GeSe, sheet, -0.8% uniaxial strain in its plane, at right angles to a shortest lattice vector / LAK (remark: doubtful) / ionization potential 6.28 eV
MgWO4 (I4_1/amd, tetragonal) / TPSS (remark: doubtful: it includes the strain energy of another functional's geometry) / formation energy -2.27 eV atom⁻¹ [experiment: MgWO4 (P2/c): formation enthalpy -1516 kJ/mol (298 K)]
V2AsO5 (I4_1/amd, tetragonal) / r2SCAN / magnetic moment 0.62 Bohr magnetons per atom
Fe3Co2Pt (Cmmm, orthorhombic) / PBE / density of states within about 0.2 eV of the Fermi energy 0.954 states/eV per atom / spin polarization near EF -70.96 % / maximum site-projected spin moment 2.891 Bohr magnetons
Na2HCl (R-3m, rhombohedral), biaxial ε∥ = -1%, (10-10) plane / PBE / min. optical phonon freq. at Γ (imag. as negative) 123.7 cm^-1 / mean electronic dielectric constant ε∞ 2.768 / long-wavelength index of refraction (isotropic average) 1.664
Ga3P2Sb (P3m1, trigonal) / PET-OMat-S (machine-learned potential) / min. optical phonon freq. at Γ (imag. as negative) 48.30 cm^-1
Co4NiSi10 (I4/mmm), -3% biaxial strain in the (110) plane / PET-OMat-S (machine-learned potential) / average volume per atom 12.6 A^3/atom
CuPt-ordered InGaP2, under uniaxial strain of +1.5% in the [0001] direction / revPBE+D3(BJ) / average volume per atom 23.1 A^3/atom